DFT results

Within DFT (PBEsol), Pt4Cd (R-3m) is found to have a volume per atom of 15.6 Å³/atom.

Within hybrid DFT (HSE06), SrLa2HfO6 (R3) is found to have a lowest zone-centre optic mode frequency (negative when imaginary) of 107.1 cm-1.